Calculated properties

At the HSE06+D3(BJ) level, tetragonal YOI (yttrium oxide iodide) (space group #129) (in the unit cell of PuOI) shows a calculated electronic band gap of 4.41 eV.
At the HSE03+SOC level, Au3Ni4In2 (space group C2/m) (-2% biaxial strain in the (001) plane) shows a calculated electronic band gap of 0.00 eV.
At the HSE06 hybrid DFT level, monoclinic AuSSb (space group #12) shows a calculated electronic band gap of 0.00 eV.
According to PBEsol0, CdZn5Se4Te2 (space group P31m) (+0.8% biaxial strain in the (0001) plane) has a calculated electronic band gap of 2.31 eV.